Formula  Space group  Case  Functional  Remark  Result
W2RuSe4  P-1  (001) surface, 13.4 Å film  DFT (r2SCAN)  -  electron affinity 4.67 eV
Nb2RuB2  P4/mnc  carbon at the boron position, 1 out of 16  DFT (PBEsol)  -  ΔE_sub 1.37 eV
In5GaAs2Sb4  C2  (1 0 0) facet, 20.1 Å thick film  r2SCAN+D3(BJ)-ATM  -  IP 4.71 eV
Pb7S4Se3  Cm  gold at the lead position (site 7 of 7), 1 out of 21  DFT (PBEsol)  -  calculated maximum gap around the Fermi energy 0.204 eV; calculated energy gap between occupied and unoccupied states 0.000 eV
Mg2LaZn3  P6/mmm  Cu substituting for Mg, 1 in 12  vdW-DF2  -  ΔE_sub -0.09 eV
BaIrIn2  Cmcm  (0 0 1) facet, 16.1 Å thick film  HSE03+SOC  doubtful: it includes the strain energy of another functional's geometry  surface energy per unit area 0.77 J/m^2
LiLa2AuO2Se2  P-4m2  neutral selenium-on-gold antisite, pure-element reservoirs, 32-atom supercell  DFT (r2SCAN)  -  energy of formation 1.40 eV
KBiSTe  R3m  (11-20) facet, 4.3 Å thick film  SG4  -  IP 4.36 eV
Ti2TaNbC4  I4/mmm  P substituting for C (next to 2 Nb, 2 Ta and 2 Ti), 1 in 16  r2SCAN+rVV10+SOC  -  average DOS within approximately ±0.4 eV of the Fermi level 0.279 states/eV per atom
potassium manganese chloride  P4/mbm  (1 0 0) facet, 10.3 Å thick film  TPSS  not the ground state; doubtful: it includes the strain energy of another functional's geometry  surface energy per unit area 0.14 J/m^2
KLiTiCrSe4  P2/m  -  PBEsol+DMFT  -  highest long-lived on-site d-electron moment in the paramagnetic (PM) phase 3.286 μB; maximum equal-time d-shell moment 3.490 μB
Al6C3N2  R-3m  Fe substituting for Al (next to 3 C), 1 in 24  DFT-LDA  doubtful: the moment doesn't fit the electron count, so bands are partly filled on this k-mesh  total spin magnetic moment of the cell 3.889 μB; highest spin moment of any atom 2.690 μB